SiO2/Si(110) stack, Si atom (bonded to 1 H at 1.60 Å, 1 O at 1.61 Å and 2 Si at 2.29 to 2.33 Å; bonded to the added H; 1.2 Å into the Si from the interface) at interstitial H (charge +1; 1.7 Å into the Si from the interface) in a stack
functional: hybrid DFT (HSE06)
remark: one small model of the interface
q_IAO(Si) in the ground state: 0.79 e

SiO2 on 4H-SiC(1-100), Si atom (bonded to 3 C at 1.89 to 1.95 Å and 1 Si at 2.51 Å; 1.5 Å from the defect's centre; 1.1 Å into the 4H-SiC from the interface) at an O vacancy (charge 0; 0.3 Å into the amorphous SiO2 from the interface) in a stack
functional: hybrid DFT (HSE06)
remark: one small model of the interface
q_IAO(Si) in the ground state: 0.74 e

Si3N4/GaN (polar faces), Si atom (bonded to 3 N at 1.71 to 1.79 Å; 1.6 Å from the defect's centre; 4.4 Å into the amorphous Si3N4 from the interface at the Ga face (0001) of GaN) at an N vacancy (charge +1; 3.4 Å into the amorphous Si3N4 from the interface at the Ga face (0001) of GaN) in a stack
functional: hybrid DFT (HSE06)
remark: one small model of the interface
q_IAO(Si) in the ground state: 1.13 e